DFT results

Calculations on Na4MoWO8 (space group F-43m) with DFT-PBEsol yield a bulk modulus B of 55 GPa.

Calculations on ordered Ga$_{0.2}$Al$_{0.8}$N (space group C2/m, no. 12) with SevenNet-0 (machine-learned potential) yield a bulk modulus B of 263 GPa.

Calculations on the potassium rubidium nickel oxide K$_{3}$RbNi$_{2}$O$_{4}$ (space group Amm2, no. 38) with SevenNet-0+D3(BJ) (machine-learned potential) yield a bulk modulus B of 30 GPa.

Calculations on In$_{2}$GaAlAsP$_{3}$ (space group Cm, no. 8) with PET-OMAD-S (machine-learned potential) yield a bulk modulus B of 69 GPa.

With PET-OMat-S (machine-learned potential), we obtain for In$_{2}$Ga$_{4}$P$_{3}$As$_{3}$ (space group P1, no. 1) a bulk modulus B of 61 GPa.

Calculations on MgAg$_{2}$ intermetallic (space group Fd$\bar{3}$m, no. 227) with PET-OMat-S (machine-learned potential) yield a bulk modulus B of 65 GPa.

Calculations on ordered Hg$_{0.5}$Zn$_{0.5}$Se (space group P3m1, no. 156) with DFT-PBE yield a bulk modulus B of 48 GPa.

Calculations on Ba2FeNbO6 (space group P4/mmm) with MACE-MPA-0 (machine-learned potential) (remark: not the ground state) yield a bulk modulus B of 138 GPa.

With DFT-PBEsol, we obtain for WGeSi (space group I4mm, no. 107) a bulk modulus B of 212 GPa.

Calculations on FePtNi$_{6}$ intermetallic (space group Fm$\bar{3}$m, no. 225) with DFT-PBEsol yield a bulk modulus B of 232 GPa.

Calculations on spinel Mg$_{2}$SiO$_{4}$ with rigid-ion Morse (force field) yield a bulk modulus B of 182 GPa. In experiments on it, the bulk modulus is 184 GPa (spinel, 300 K).

With PET-OMat-S (machine-learned potential), we obtain for ordered Sn$_{0.375}$Si$_{0.625}$ (space group Amm2, no. 38) a bulk modulus B of 59 GPa.